DFT results

Mo(110), with half a layer of O in threefold hollows (2×1), surface Mo atom (bonded to H, O and 10 Mo; 1.1 Å below the adsorbate-free surface's top heavy atom) beside reacted GeH4 (split into GeH3 (on Mo) and H (on Mo)), coverage 0.89 per nm² by r2SCAN on r2SCAN+rVV10 geometries (remark: other products may be lower) → ground-state QTAIM charge of Mo 0.52 e, Bader atomic charge q(Mo) in the core-hole final state, hole charge counted 0.07 e